Simulation summary

Compound & System & Functional & Result \\
\hline
gaseous MoO2Cl(OH) & name: chloro(hydroxo)dioxomolybdenum & ωB97X-D3(BJ) & center-to-ligand d_min(Mo–O) 1.663 Å; longest center-to-ligand Mo–O distance 1.863 Å; r(Mo-Cl) 2.256 Å; minimum Cl-Mo-O angle 109 deg; maximum Cl-Mo-O angle 110 deg; smallest O–Mo–O bond angle 108 deg \\
gaseous MoO2Cl2(OMe2)⁻ & doublet, in loosely held pieces, anion of: dichloro(dimethyl ether)dioxomolybdenum & ωB97X-D3(BJ) & minimum Mo-O distance 1.701 Å; minimum Mo-Cl distance 2.352 Å \\
gaseous MoO2(OH)2⁺ & doublet, cation of: dihydroxodioxomolybdenum & ωB97X-D3(BJ) & center-to-ligand d_min(Mo–O) 1.637 Å; longest center-to-ligand Mo–O distance 1.833 Å; smallest O–Mo–O bond angle 101 deg; max. bond angle O-Mo-O 112 deg \\
gaseous MoO2(OEt)⁺ & singlet, cation of: ethoxodioxomolybdenum & ωB97X-D3(BJ) & center-to-ligand d_min(Mo–O) 1.649 Å; longest center-to-ligand Mo–O distance 1.781 Å; smallest O–Mo–O bond angle 106 deg; max. bond angle O-Mo-O 110 deg \\
gaseous MoO2Cl2(OH2)⁺ & doublet, cation of: aquadichlorodioxomolybdenum & ωB97X-D3(BJ) & center-to-ligand d_min(Mo–O) 1.644 Å; longest center-to-ligand Mo–O distance 2.139 Å; center-to-ligand d_min(Mo–Cl) 2.340 Å; longest center-to-ligand Mo–Cl distance 2.428 Å; angle Cl-Mo-Cl 65 deg; minimum Cl-Mo-O angle 82 deg \\
gaseous MoOCl(OEt)⁻ & doublet, anion of: chloro(ethoxo)oxomolybdenum & ωB97X-D3(BJ) & center-to-ligand d_min(Mo–O) 1.677 Å; longest center-to-ligand Mo–O distance 1.941 Å; r(Mo-Cl) 2.352 Å; minimum Cl-Mo-O angle 118 deg; maximum Cl-Mo-O angle 119 deg; angle O-Mo-O 123 deg \\
gaseous MoO2(acac)⁺ & singlet, cation of: (acetylacetonato)dioxomolybdenum & ωB97X-D3(BJ) & center-to-ligand d_min(Mo–O) 1.646 Å; longest center-to-ligand Mo–O distance 1.936 Å; smallest O–Mo–O bond angle 91 deg; max. bond angle O-Mo-O 116 deg \\
β′-MoO3 & - & rev-vdW-DF2 & minimum Mo-O distance 1.746 Å; nearest-neighbour O-O distance 2.635 Å \\
gaseous MoO2Cl2⁺ & doublet, cation of: dichlorodioxomolybdenum & ωB97X-D3(BJ) & center-to-ligand d_min(Mo–O) 1.637 Å; longest center-to-ligand Mo–O distance 1.803 Å; centre-to-ligand Mo–Cl distance 2.165 Å; angle Cl-Mo-Cl 112 deg; minimum Cl-Mo-O angle 110 deg; maximum Cl-Mo-O angle 112 deg \\
gaseous MoO(OEt) & name: ethoxooxomolybdenum & ωB97X-D3(BJ) & center-to-ligand d_min(Mo–O) 1.675 Å; longest center-to-ligand Mo–O distance 1.877 Å; angle O-Mo-O 140 deg \\